Simulation summary

PBE+D3(BJ) run on SnSSe (P3m1), on the lattice of MoSSe finished: electronic density of states near the Fermi level (within about 0.4 eV) = 0.521 states/eV per atom
DFT-PBE run on HfZr₃O₈ (P1, #1), +1.5% uniaxial strain along [001] finished: length of lattice vector a = 5.171 Å, b lattice parameter = 5.202 Å, unit-cell edge length c = 5.446 Å, ρ = 6.673 g/cm3, average nearest-neighbor distance ⟨dNN⟩ = 2.086 Å, minimum distance from Hf to its nearest neighbors = 2.042 Å
PET-OMAD-S (machine-learned potential) run on Sn₂SiGe₃ (Cm, #8), +1.5% uniaxial strain along [010] finished: V/N = 26.0 Å3/atom
DFT-PBE run on Ta₅As₆ (P6₃/mcm, #193) finished: V/N = 18.8 Å3/atom